Task: estimate the MACE-MPA-0 (machine-learned potential) result for ordered Zr0.2Ti0.8Fe in P4/mmm, tetragonal.
Answer: volume 13.5 A^3/atom

Q: What does rVV10 give for PdNb2S2Se4 in C2/m, monoclinic?
A: The volume is 21.8 A^3/atom.

Q: What does MACE-MPA-0+D3(BJ) (machine-learned potential) give for ordered LaSe1.5S0.5 in Imm2, orthorhombic?
A: The volume is 27.7 A^3/atom.

Task: estimate the PET-OMAD-S+D3(BJ) (machine-learned potential) result for ZnAlAsS in R3m, rhombohedral.
Answer: volume 20.5 A^3/atom

Task: estimate the PET-OMAD-S (machine-learned potential) result for Sc4As3S in Cmmm, orthorhombic.
Answer: volume 19.2 A^3/atom

Task: estimate the r²SCAN result for Sr2SbSnP in P2_1/m, monoclinic.
Answer: volume 33.7 A^3/atom

Q: What does r²SCAN give for MgZr in P4/nmm?
A: The volume is 22.9 A^3/atom.

Task: estimate the PET-OMat-S (machine-learned potential) result for Y3Rh2NiIn3 in P-62m, hexagonal.
Answer: volume 21.0 A^3/atom